Calculations on a surface Al atom (bonded to 5 O, and to Cl of the adsorbate; 1.7 Å below the adsorbate-free surface's top heavy atom; one of 2 alike) beside intact adsorbed HfCl4 on Al$_{2}$O$_{3}$(1$\bar{1}$02) (α phase, hydroxylated, terminal OH: 4.1 nm⁻², bridging OH: 4.1 nm⁻²) (coverage 0.82 per nm²) with r²SCAN ΔSCF on r²SCAN+rVV10 geometries (remark: its lab check passed, but had no case like this; a bond of the surface opens) yield an aluminum 2p3/2 core-electron binding energy shift (ΔCEBE) from the same level in the substrate of 0.07 eV, a ΔBE_initial(Al 2p3/2) vs. substrate peak of 0.04 eV and a screening component of the substrate-referenced aluminum 2p3/2 binding-energy shift of 0.03 eV.
With PBEsol ΔSCF on r²SCAN+rVV10 geometries, we obtain for an Al atom (in C4H10AlO; bonded to O and C, and to 2 O of the surface) of reacted AlMe2(OiPr) (split into C4H10AlO (on Cu and O) and CH3 (on O)) on bare, unpassivated (111) Cu$_{2}$O (coverage 0.81 per nm²) (remark: not checked against measurements; another termination may be more stable; the surface is metastable, as it has a lower form; includes a rearrangement of the slab; other products may be lower) a ΔE$_{b}$(Al 2p3/2) relative to the Al site with bonds to O and 2 C in an isolated Me2Al(OiPr) molecule of -1.03 eV.
With RPBE ΔSCF on r²SCAN+rVV10 geometries, we obtain for an Al atom (in C4H10AlO; bonded to O and C, and to 2 N and 2 Ti of the surface) of the adsorbed product of the step AlMe2(OiPr) → AlMe(OiPr)* + Me* on bare, unpassivated (100) TiN (coverage 0.86 per nm²) (remark: not checked against measurements; the program warned about the relaxation's electronic state; the product may have lower forms) a core-level Al 2p3/2 binding-energy shift (relative to Al bonded to O and 2 C in gaseous AlMe2(OiPr), after adding the adsorbate-free surface's work function) of -2.66 eV.
Calculations on a surface Al atom (bonded to 3 N, and to N of the adsorbate; 0.1 Å above the adsorbate-free surface's top heavy atom; one of 2 alike) beside intact adsorbed Hf(NMe2)4 on bare AlN(10-10) (coverage 0.59 per nm²) with HSE06 ΔSCF on r²SCAN+rVV10 geometries (remark: its lab check passed, but had no case like this; partly dissociated, with a bond stretched by over 18%) yield an aluminum 2p3/2 core-electron binding energy shift (ΔCEBE) from the same level in the substrate of -0.12 eV.